Computed values

ScTi4N5 [C2/m] by r²SCAN => net magnetic moment μ 0.00 μB/atom